Calculated properties

r2SCAN run on single oxygen vacancy near the interface between (100)-oriented orthorhombic Hf₀.₅Zr₀.₅O₂ and the amorphous Al₂O₃ beneath it, 0.0 Å into the amorphous Al2O3 from interface 1, total charge 0, reaction: among the atoms of the O vacancy + H2, a step that breaks Al-H and Al-H and forms Zr-H and Hf-H (remark: one path at one site in one model; a more direct path may be much lower; a higher saddle may be missing; more than one step, with one saddle converged; the products have a lower arrangement; only H's modes are counted, with one too many at the saddle; not checked against measurements) finished: zero-point correction to the forward barrier (with hydrogen) = -0.061 eV, zero-point correction to the forward barrier (with deuterium) = -0.043 eV, zero-point correction to the reverse barrier (with hydrogen) = -0.038 eV, zero-point correction to the reverse barrier (with deuterium) = -0.027 eV, zero-point correction to the reaction energy (with hydrogen) = -0.023 eV, zero-point correction to the reaction energy (with deuterium) = -0.017 eV
LAK ΔSCF on r2SCAN geometries run on a-In-Zn-O (cation ratio In:Zn = 2:1), O atom (of a hydroxyl; neighbours In at 2.19 Å (which has 7 O), In at 2.29 Å (4 O), In at 2.43 Å (5 O); H at 1.000 Å; 1.0 Å from the defect) at interstitial H (charge -1; as a hydroxyl; nearest metals In at 2.5 Å, Zn at 2.6 Å, In at 2.7 Å, In at 2.9 Å and In at 2.9 Å) (remark: a learned potential made the glass; it may ionize in a larger cell; metals trap two of the electrons, and in HSE06 such forms are almost never as stable as charge +1; includes a lasting rearrangement of the glass; without the cell's charged background, about 0.2 eV higher per unit of positive charge) finished: core-level O 1s binding-energy shift (relative to its element's mean in the defect-free film) = 0.65 eV
r2SCAN run on amorphous In-Ga-Zn-O (In:Ga:Zn = 4:1:1), In atom (with a share of the trapped electrons; neighbours O at 2.13, 2.18 and 2.21 Å; nearest metal In at 2.74 Å; 2.69 Å from the defect) at interstitial H (charge -1; as a hydroxyl; nearest metals Ga at 2.5 Å, In at 2.6 Å, In at 2.7 Å, Ga at 2.8 Å and In at 3.1 Å) (remark: not checked against measurements; a learned potential made the glass; metals trap two of the electrons, and in HSE06 such forms are almost never as stable as charge +1; includes a lasting rearrangement of the glass; without the cell's charged background, about 0.2 eV higher per unit of positive charge; with the core hole its sign may differ) finished: initial-state In 1s binding-energy shift (relative to its element's mean in the defect-free film) = 0.55 eV, initial-state In 1s binding-energy shift (relative to the same atom without the defect) = 0.70 eV
HSE06 on r2SCAN geometries run on a-InGaZnO₄ at a low density of 5.24 g/cm³, Zn atom (neighbours O at 1.90, 1.99 and 2.12 Å; nearest metal In at 2.96 Å; 2.27 Å from the defect) at an O vacancy (charge +1; the missing O was bonded to 1 In and 3 Zn; nearest metals In at 1.9 Å, Zn at 2.3 Å, Zn at 2.3 Å, Zn at 2.5 Å and Ga at 3.8 Å) (remark: a learned potential made the glass; this form is never the stable one in HSE06) finished: net s spin on the atom (in its PAW sphere) = 0.023 electrons, net p spin on the atom (in its PAW sphere) = 0.016 electrons, net d spin on the atom (in its PAW sphere) = 0.011 electrons